{"compound": "CsGaTe₂", "space_group": "P4₂/m, No. 84", "method": "DFT (LDA)", "directional harmonic mean hole mass ⟨1/mh*⟩⁻¹ [m0]": 2.147, "GH [GPa]": 4.24, "polycrystalline Young's modulus (Hill) [GPa]": 11.39, "E − E(C2/c) [meV per atom]": 114.6, "isotropic Poisson ratio (VRH)": 0.344}
{"compound": "LiVCoAl", "space_group": "F4̄3m, No. 216", "system": "(001) biaxial strain, ε = -2.4%", "method": "DFT (PBEsol)", "total energy per atom referenced to zero strain [meV per atom]": 12.18, "mean in-plane stress σ∥ (positive = tensile) [GPa]": -7.158}
{"compound": "Zn2GeSiP4", "space_group": "I-42m", "method": "hybrid DFT (HSE06)", "calculated band-gap energy [eV]": 1.2}
{"compound": "In₃PAsSb", "space_group": "Cm, No. 8", "method": "DFT (PBEsol)", "remark": "without LO-TO splitting", "highest phonon wavenumber at q = 0 (without LO–TO splitting) [cm^-1]": 303}
{"compound": "Ag₂Ga₂STe₃", "space_group": "P3m1, No. 156", "method": "PBEsol+D3(BJ)", "remark": "doubtful: it includes the strain energy of another functional's geometry", "E_f [eV atom⁻¹]": 0.1}
{"compound": "CsSnFBr₂", "space_group": "P2₁/m, No. 11", "method": "PBEsol+D3(BJ)", "remark": "without LO-TO splitting", "highest phonon wavenumber at q = 0 (without LO–TO splitting) [cm^-1]": 419}
{"compound": "InGa2N2As", "space_group": "P3m1", "method": "SevenNet-l3i5 (machine-learned potential)", "C44 [GPa]": 28.47, "isotropic Poisson ratio (VRH)": 0.339, "theoretical Vickers hardness (Hv, empirical model) [GPa]": 4.967, "aggregate compressional wave velocity VP [km s⁻¹]": 4.780, "polycrystalline transverse sound velocity [km s⁻¹]": 2.361, "Debye temperature from elastic constants [K]": 308.4}
{"compound": "Sc₆YGaO₁₂", "space_group": "R3̄, No. 148", "method": "DFT (PBEsol)", "low-frequency dielectric constant": 16}
{"compound": "Al₄N₃P", "space_group": "Cm, No. 8", "method": "DFT (PBEsol)", "maximum zone-centre phonon frequency ω_max of the modelled cell [cm^-1]": 640.1}
{"compound": "CaMgS₂", "space_group": "Cmcm, No. 63", "method": "hybrid DFT (HSE06)", "E_f [eV atom⁻¹]": -1.8}
{"compound": "B1 GaSb", "method": "hybrid DFT (HSE06)", "DOS within ~0.2 eV of EF [states/eV per atom]": 0.490, "⟨vF⟩ [10⁵ m/s]": 13.41}
{"compound": "Ba₃As₂", "space_group": "P3̄m1, No. 164", "method": "DFT (PBEsol)", "E_f [eV atom⁻¹]": -1.1}